First-principles data

HSE06 predicts that Ba4Fe6O16Se (space group I-43m) has a calculated Eg^dir of 4.45 eV and a calculated band gap with SOC of 4.44 eV.
HSE06 gives SnAlPt2NiHf3Sb (space group Imm2) a calculated Eg^dir of 1.04 eV and a calculated band gap with SOC of 0.78 eV.
When ZnF2 (P42/mnm) is measured, the band gap is 7.0 eV. HSE06 predicts that rutile zinc fluoride has a calculated Eg^dir of 6.19 eV.
HSE06 predicts that TaIn3S4 (space group I-43m) has a calculated Eg^dir of 2.83 eV, a density ρ of 4.79 g cm⁻³ and an energy above the convex hull of competing phases of 188 meV per atom.
HSE06 predicts that ZrAg2Cl6 (space group P42/mnm) has a calculated Eg^dir of 3.42 eV.
HSE06 predicts that In5Ba2As5 (space group Pnma) has a calculated Eg^dir of 0.60 eV.
HSE06 gives Sn2Cu2Ir3Hf3Sc2Sb3 (space group R3m) a calculated Eg^dir of 1.30 eV.
HSE06 gives MgYTlS3 (space group Cmcm) a calculated Eg^dir of 3.23 eV and a calculated band gap with SOC of 2.98 eV.
HSE06 gives TlGeCl3 (space group P212121) a calculated Eg^dir of 4.33 eV.
HSE06 gives YF3 (yttrium fluoride) (space group P-3c1) a calculated Eg^dir of 10.09 eV.
HSE06 gives CsRbBa3IrTa3O13 (space group Cmcm) a calculated Eg^dir of 1.52 eV.
r2SCANh predicts that Be8CaN6 (space group C2/m) has a calculated Eg^dir of 4.02 eV, a density ρ of 2.94 g cm⁻³ and an energy above the convex hull of competing phases of 60 meV per atom.